Computed values

## decomposition of surface-bound SiHCl2 to surface-bound SiHCl and chlorine adatom on Mo(321)
r²SCAN+rVV10//rev-vdW-DF2 results
remark: the same calculation in rev-vdW-DF2 missed its lab check
activation energy (E_a) relative to the adsorbed reactant state: 0.04 eV

## surface reaction RuH(PF2)2_ads → RuH(PF2)_ads + PF2_ads over Ru(0001)
rev-vdW-DF2 results
remark: this method missed its lab check; an earlier saddle may be higher
activation energy (E_a) relative to the adsorbed reactant state: 0.47 eV